DFT results

1. bare W(110), surface W atom (bonded to 10 W, and to O of the adsorbate; 0.1 Å above the adsorbate-free surface's top heavy atom) beside intact adsorbed MeSO3H, coverage 0.88 per nm²: r2SCAN ΔSCF on r2SCAN+rVV10 geometries (remark: its lab check passed, but had no case like this; at best metastable, as a reacted form is lower) BE(W 4f7/2) relative to the Fermi edge with single-line experimental calibration 31.50 eV, ΔBE(W 4f7/2) vs. the substrate peak 0.11 eV, initial-state component of the W 4f7/2 binding energy shift with respect to the substrate line 0.31 eV, final-state contribution to the W 4f7/2 core-level shift relative to the substrate peak -0.20 eV